{"compound": "rhombohedral LaAlO₃", "system": "Mg–Sr defect pair (Mg_Al–Sr_La)", "method": "HSE", "remark": "a level of Mg_Al–Sr_La may be missing", "binding energy (positive if they attract) (Fermi level at mid-gap) [eV]": -0.13, "binding energy (positive if they attract) (Fermi level at the conduction band's bottom) [eV]": -0.13}